First-principles data

Crystal & Symmetry & Case & Functional & Result \\
\hline
Ge1 Si3 Sn1 & R3m & - & GGA-PBEsol & DOS within ~0.2 eV of EF 0.077 states/eV per atom \\
Co2Ag2Al3 & Cm & -2% uniaxial strain along [001] & GGA-PBE & DOS within ~0.2 eV of EF 0.507 states/eV per atom; strain energy 2.293 meV atom⁻¹; σ (uniaxial, tension positive) -2.474 GPa \\
Cd1 Hg2 S4 Sn1 & Pmmm & - & GGA-PBEsol & DOS within ~0.2 eV of EF 0.181 states/eV per atom \\
S2 Se2 Sn1 V1 & P3m1 & - & LDA (VWN) & DOS within ~0.2 eV of EF 0.391 states/eV per atom; degree of spin polarisation around EF 69.58 %; highest spin magnetic moment among all atomic sites 1.070 Bohr magnetons \\
Mn2OSe & R-3m & at 5 GPa & GGA-PBE & DOS within ~0.2 eV of EF 0.464 states/eV per atom; mean Fermi velocity ⟨vF⟩ 3.408 10⁵ m/s; degree of spin polarisation around EF -14.52 %; highest spin magnetic moment among all atomic sites 3.582 Bohr magnetons \\
IrCuGe2 & Pnnm & - & GGA-PBE & DOS within ~0.2 eV of EF 0.397 states/eV per atom \\
Hf1 Ir1 Si4 Ti2 & Pm & +1.5% biaxial strain in the (001) plane & GGA-PBE & DOS within ~0.2 eV of EF 0.490 states/eV per atom \\
Ag3 Sn2 Zn3 & Pmm2 & - & GGA-PBE & DOS within ~0.2 eV of EF 0.319 states/eV per atom \\